DFT results

We ran r²SCAN+rVV10 on C substituting for N in K2NiPbN6O12 [Fm-3] (1 in 12) and found that its net μ_spin per cell is 3 Bohr magnetons and its maximum spin magnetic moment on a single atom is 1.506 Bohr magnetons.

When the (010) surface of RbSb [#14] (thickness t = 17.9 Å) is calculated with optPBE-vdW, the E_vac − EF is 3.1 eV.